O$_{6}$Sc$_{2}$Se (space group P321) was studied in r²SCAN shifted to the HSE06 gap, where its long-wavelength limit of the optical refractive index n$_{∞}$ equals 1.98, its optical permittivity ε$_{opt}$ equals 3.91, its refractive index at 589 nm equals 2.01, its long-wavelength birefringence equals 0.026, its birefringence at a wavelength of 589 nm equals 0.029 and its Abbe number equals 39. Within r2SCAN, Ge$_{2}$Ir$_{2}$MgZn$_{3}$ (space group P3m1) is found to have an interband contribution to ε$_{2}$ at 0.5 eV of 15, an interband contribution to ε$_{2}$ at 0.75 eV of 13, an interband contribution to ε$_{2}$ at 1 eV of 7.9, an interband contribution to ε$_{2}$ at 1.25 eV of 10, an interband contribution to ε$_{2}$ at 1.5 eV of 13 and an interband contribution to ε$_{2}$ at 2 eV of 12.